DFT results

crystal & space group & system & theory & core-centre distance of the minimum-energy site [angstrom] \\
\hline
silver (Ag) & Fm$\bar{3}$m & silver vacancy at the edge dislocation with b = 1/2⟨110⟩, Burgers vector b = 1/2⟨110⟩, ξ = ⟨112⟩, glide on (111), linear defect density of 1 per 9.9 Å & PBEsol & 5.5 \\
tungsten (W) & Im$\bar{3}$m & substitutional Cu on the W site at the 1/2⟨111⟩ edge dislocation, Burgers vector b = 1/2⟨111⟩, ξ = ⟨112⟩, glide on (110), linear defect density of 1 per 7.7 Å & PBEsol & 0.7 \\
iridium (Ir) & Fm$\bar{3}$m & Fe_Ir at the 60° 1/2⟨110⟩ dislocation, Burgers vector b = 1/2⟨110⟩, ξ = ⟨110⟩, glide on (111), linear defect density of 1 per 8.1 Å & PBEsol & 1.6 \\